Computed values

Compound & Symmetry & Theory & Result \\
\hline
NbS$_{2}$Br$_{2}$ & C2/m, #12 & r2SCAN+rVV10 & electron effective mass 1.27 m₀ \\
BaPbAl4O8 & Imm2 & a calculation of effective masses (r2SCAN on HSE06's structure, without spin-orbit coupling) & average hole effective mass 5.46 m₀; DOS effective mass of electrons m$_{de}$ 1.79 m₀; m*$_{e}$ along the lightest axis 0.82 m₀; electron effective mass in the heaviest direction 1.48 m₀; energy separation to the next conduction band at the CBM 0.95 eV; m*$_{DOS}$,h 8.84 m₀ \\